SevenNet-0 (machine-learned potential) gives V4W2MnFe (Pmm2) a bulk modulus B of 221 GPa.

PET-OMAD-S (machine-learned potential) gives Hf2IrPdSi2 (P21/c) (m/n superlattice, m = 2, n = 2) a bulk modulus B of 184 GPa.

PET-OMAD-S (machine-learned potential) gives ZnGa2Se2S2 (Cmm2) (m/n superlattice, m = 1, n = 1) a bulk modulus B of 50 GPa.

MACE-MPA-0 (machine-learned potential) predicts that Ba2H2O2BrCl (P3m1) (m/n superlattice, m = 1, n = 1) has a bulk modulus B of 29 GPa.

PET-MAD-S 1.6 (machine-learned potential) gives BeCu2SiSe4 (Amm2) a bulk modulus B of 69 GPa.

rVV10 gives TaNbS4 (P-3m1) (m/n superlattice, m = 2, n = 2) a bulk modulus B of 53 GPa.

PET-OMat-S (machine-learned potential) gives MgHgS2 (I-42d) a bulk modulus B of 52 GPa.

MACE-MPA-0 (machine-learned potential) gives SnGeS4 (P2221) (m/n superlattice, m = 2, n = 2) a bulk modulus B of 18 GPa.